Calculated properties

planar-constrained hexagonal h-AlN doped with Zr on 6.25% of cation sites and charge-balanced by 2.08% cation vacancies, clamped to the wurtzite phase's (0001) plane at +1% biaxial strain, one quasi-random Al44Zr3N48 cell by r2SCAN+rVV10 -> mean net Bader charge of Al 2.53 e, mean net Bader charge of Zr 2.32 e, mean net Bader charge of N -2.46 e
wurtzite AlN [P63mc], Au on Al's site, charge -1, spin 1/2, about C3v symmetry, nucleus: N with 4 Al at 1.88 to 1.91 Å, 4.78 Å from the atom with the most spin, mean of 3 alike by hybrid DFT (HSE06) -> nitrogen-14 hyperfine interaction tensor eigenvalue closest to zero 1.56 MHz, intermediate-magnitude principal value of the ¹⁴N hyperfine tensor 1.59 MHz, largest-magnitude principal component of the nitrogen-14 hyperfine interaction 4.01 MHz, core contribution to A_iso(¹⁴N) -0.70 MHz
a parallel bilayer of CdI2-type ZnBr2 on GaSe in AbbA AbC stacking, sites lettered from the bottom, anions in capitals, strained to a common lattice by DFT (LDA) (remark: not checked against measurements) -> total energy with respect to AbbA BcA stacking 48.51 meV per unit cell, interlayer spacing d (between the facing atomic planes) 3.791 Å, electrostatic potential of the top vacuum region relative to the bottom one 30.5 mV
(2×1) phase of H-capped Si(001), reaction GeH3SiH3(g) + H* → SiH3* + GeH4(g) (exchange with a surface group; the molecule's Si atom gives one of its own H atoms to the leaving group, and takes the surface's) at a surface Si atom, 2.36 nm² cell by HSE06-D3(BJ)//r2SCAN+rVV10 with a ωB97M-V cluster correction (remark: not checked against measurements; a lower path may exist) -> transition-state energy above the adsorbed reactants 2.16 eV, ΔE‡ relative to separated reactants 1.66 eV, reverse barrier from the adsorbed products 2.05 eV, overall E_a (max. rise from any state to a later state, incl. desorption) 2.16 eV
m-hafnium(IV) oxide, (Sc_Hf + Ti_Hf) complex, charge 0, spin 1/2, about C1 symmetry, nucleus: O with 2 Hf at 2.04 to 2.05 Å and 1 Sc at 2.12 Å, 2.7 Å from the atom with the most spin by DD-PBE0 on HSE06 geometries (remark: a lower, rearranged state exists) -> Fermi contact hyperfine coupling a_iso of ¹⁷O -7.26 MHz, axial component of the ¹⁷O hyperfine tensor, (A∥ − A_iso)/2 -9.64 MHz, eQV_zz/h at the ¹⁷O nucleus 1.10 MHz, integrated spin magnetization in the atom's Voronoi volume 0.055 electrons
Ti3SiC2 (titanium carbosilicide) [#194], Os_i by optB86b-vdW on r2SCAN geometries (remark: not checked against measurements) -> Os defect formation energy (reference: elemental bulk Os) 1.29 eV
thermal ALD of HfN on Hf/N-terminated HfN(100) from Hf(N(CH3)2)4, then (CH3)2NNH2, doses: 10 Pa for 2 s then 100 Pa for 10 s, with 5 s purges by a mean-field microkinetic model on rev-vdW-DF2 (worse than guessing on published processes) (remark: this model missed its lab check; the model lacks some of a nitride's states, so a lack of growth may be false; growth from the precursor alone may be false; the model has no sink for the precursor's carbon, so any that stays limits growth; saturation is unsure, as dense layers rebuild the surface; no growth of HfN; that may be false, as this functional puts deposition too far uphill) -> net growth per cycle of hafnium at a deposition temperature of 100 °C 0.00 atoms/nm², net growth per cycle of nitrogen at a deposition temperature of 100 °C 0.00 atoms/nm², net growth per cycle of hafnium at a deposition temperature of 200 °C 0.019 atoms/nm², net growth per cycle of nitrogen at a deposition temperature of 200 °C 0.025 atoms/nm²
HfZrO4 [Pc], F on O's site next to Sc on Hf's site, polar orthorhombic phase, Hf and Zr in alternate (001) planes, charge +1, spin 1/2, on the O site with 2 Hf and 1 Zr at a mean 2.11 Å, about C1 symmetry, nucleus: O with 2 Zr at 2.16 to 2.27 Å and 1 Sc at 2.25 Å, with the most spin by r2SCAN on HSE06 geometries (remark: a lower, rearranged state exists; in a test radical the isotropic part was over 25% off the all-electron value) -> Fermi contact hyperfine coupling a_iso of ¹⁷O -86.3 MHz, axial component of the ¹⁷O hyperfine tensor, (A∥ − A_iso)/2 -108 MHz
homogeneous gas-phase protolytic reaction between Ta(OH)3I2 and H2O producing Ta(OH)4I and HI by r2SCAN-D4//ωB97X-D3(BJ) (remark: the same calculation in ωB97M-V missed its lab check on transition metals' reaction enthalpies) -> ΔH_rxn at 298 K -7.6 kJ/mol
pristine β-Si3N4(0001), N atom (in C10H29N5Ta; bonded to 2 C and Ta, and to Si of the surface; N-C 1.48 to 1.49 Å, N-Ta 2.58 Å, N-surface Si 1.80 Å) of reacted Ta(NMe2)5 (split into C8H23N4Ta (on N and Si), H (on N) and C2H6N (on Si)), coverage 0.67 per nm² by r2SCAN ΔSCF on r2SCAN+rVV10 geometries (remark: its lab check passed, but had no case like this; the surface is metastable, as it has a lower form; other products may be lower) -> binding energy E_b of the nitrogen 1s level with respect to the vacuum level of the surface without adsorbates (calibrated to one measured line) 404.87 eV, XPS chemical shift of N 1s from the substrate component 2.24 eV, N 1s BE shift from the substrate line (initial-state part only) 2.11 eV, ΔBE_final(N 1s) vs. substrate peak 0.13 eV
gas-phase protolysis Ru(CH2CHCH2)2(cod) + N2H4 → Ru(CH2CHCH2)(NH2NH)(cod) + CH3CHCH2, cod: 1,5-cyclooctadiene by transition-state theory with Eckart tunneling on PBE0-D3(BJ)//ωB97X-D3(BJ) (remark: the same calculation in ωB97M-V missed its lab check on rates; a far lower saddle may exist) -> log10 of the high-pressure-limit rate constant (cm³ molecule⁻¹ s⁻¹) at 100 °C -26.2, log10 of the high-pressure-limit rate constant (cm³ molecule⁻¹ s⁻¹) at 200 °C -23.8, log10 of the high-pressure-limit rate constant (cm³ molecule⁻¹ s⁻¹) at 300 °C -22.2, log10 of the high-pressure-limit rate constant (cm³ molecule⁻¹ s⁻¹) at 400 °C -21.0
amorphous indium gallium zinc oxide with an atomic ratio of In:Ga:Zn = 3:2:1, O atom (bonded to 3 In and 1 Ga; 2.96 Å from the defect) at an O vacancy holding two H (charge +2; as one H on metal and a hydroxyl; the missing O was bonded to 3 In and 1 Ga; nearest metals In at 2.1 Å, In at 2.2 Å, Ga at 2.4 Å, In at 2.4 Å and Ga at 3.7 Å) by HSE06 on r2SCAN geometries (remark: such values missed their lab check; a learned potential made the glass) -> ¹⁷O quadrupolar coupling constant C_Q -1.33 MHz